DFT results

Task: estimate the r2SCAN+rVV10 result for Mg3NiS4 (#221).
Answer: density 3.25 g/cm³, energy above competing phases 51 meV/atom and cohesive energy 4.18 eV/atom

Q: What does r2SCAN give for O9Sr5Ti2 (#139)?
A: The formation energy is -3.3 eV/atom.